Computed values

compound  symmetry  case  lab value  theory  remark  ΔEf [eV per atom]
HfPbPBr  -  sheet  -  r²SCAN  doubtful: it includes the strain energy of another functional's geometry  -0.75
monoclinic AlGa2BSb4  Cm, No. 8  -  -  r²SCAN  -  0.00
2H-SiC  P63mc  started as wurtzite  SiC (phase not stated): formation enthalpy = -62.76 kJ/mol (298 K)  GGA-PBE  -  -0.27
trigonal NbWS3Se  P3m1, No. 156  -  -  optB88-vdW  -  -1.05